compound	symmetry	system	functional	result
cubic nickel	Fm-3m, cubic	foreign Au atom on the (111) crystal face, surface: vicinal (332) (unreconstructed), step: B (close-packed, triangular microfacet), terrace width: 11.3 Å, line density: 1 Au/7.3 Å of step, site: substitutional Au_Ni (top layer, mid-terrace)	PBEsol	magnetic moment of Au 0.0 μB
hexagonal pentatitanium trisilicide	P63/mcm, hexagonal	Au diffusion via vacancies, occupying the Ti lattice site, associated with a missing Ti atom	r2SCAN	magnetic moment of Au (at the transition state) 0.0 μB; relaxation volume (at the transition state) 3.9 Å³; shortest Au-Si distance (at the transition state) 2.55 Å; shortest Au-Ti distance (at the transition state) 2.81 Å